First-principles data

hydroxylated anatase TiO2 (001) facet with 4.7 singly coordinated OH groups per nm², surface Ti atom (bonded to 6 O; 1.5 Å below the adsorbate-free surface's top heavy atom) beside intact adsorbed BuPO3H2, coverage = 0.78/nm2; r²SCAN on r²SCAN+rVV10 geometries (remark: the real surface's full reconstruction is left out); Bader charge of Ti (ground state) 2.28 e; Bader charge of Ti (with the core hole, counting its charge) 2.10 e
bare TiN(111), ending in Ti, surface Ti atom (bonded to 3 N, and to O and Ru of the adsorbate; 0.2 Å above the adsorbate-free surface's top heavy atom) beside reacted RuO4 (split into Ru (on Ti) and 4 × O (on Ti)), coverage = 1.08/nm2; r²SCAN on r²SCAN+rVV10 geometries (remark: other products may be lower); Bader charge of Ti (ground state) 1.50 e; Bader charge of Ti (with the core hole, counting its charge) 1.12 e
adsorbate-free Pd(111), Ti atom (in Cl3Ti; bonded to 3 Cl, and to 3 Pd of the surface) of the adsorbed product of the step TiCl4 → TiCl3* + Cl*, coverage = 0.95/nm2; r²SCAN on r²SCAN+rVV10 geometries (remark: the product may have lower forms); Bader charge of Ti (ground state) 1.76 e; Bader charge of Ti (with the core hole, counting its charge) 1.41 e; adsorbate's gain of Bader electrons with the core hole (which overstates the charge transfer) 1.18